Computed values

r²SCAN+rVV10 run on cubic Al₄Sb₃As in No. 215, substitutional silicon impurity at the arsenic site, ordered alloy finished: net atomic charge of Si from Bader analysis, defect charge state -1 = -2.29 e
r²SCAN+rVV10 run on monoclinic BiSbTe₃ in No. 10, interstitial silicon atom, ordered alloy finished: net atomic charge of Si from Bader analysis, defect charge state +4 = 0.92 e, net atomic charge of Si from Bader analysis, defect charge state +2 = 0.45 e
r2SCAN run on rhombohedral lanthanum aluminate, substitutional silicon impurity at the oxygen site finished: net atomic charge of Si from Bader analysis, defect charge state -2 = -1.81 e